[HSE06 ΔSCF on r2SCAN+rVV10 geometries] hydroxylated m-HfO₂(001) at a bridging OH coverage of 7.6 nm⁻², surface Hf atom (bonded to 6 O, and to Cl of the adsorbate; 1.1 Å below the adsorbate-free surface's top heavy atom; one of 2 alike) beside intact adsorbed HfCl4, coverage 0.95 per nm² (remark: its lab check passed, but had no case like this; partly dissociated, with a bond stretched by over 18%; less sure for a transition metal in a compound): hafnium 4f7/2 core-electron binding energy shift (ΔCEBE) from the same level in the substrate = -0.05 eV